ordered Ba0.5Sr0.5HfO3 (space group Fm-3m) | SevenNet-l3i5 (machine-learned potential) | total energy with respect to the P4/mmm configuration with 33% unlike-atom pairs 4.446 meV per atom